Simulation summary

- CsAgPaTe₄ (space group P2₁/m, monoclinic): r²SCAN+rVV10 EF-referenced center of mass of the occupied Pa 5f partial DOS -1.53 eV, n(Te 5s) per atom summed over filled states 1.8, EF-referenced center of mass of the occupied Te 5s partial DOS -11.26 eV, n(Te 5p) per atom summed over filled states 4.4, EF-referenced center of mass of the occupied Te 5p partial DOS -2.72 eV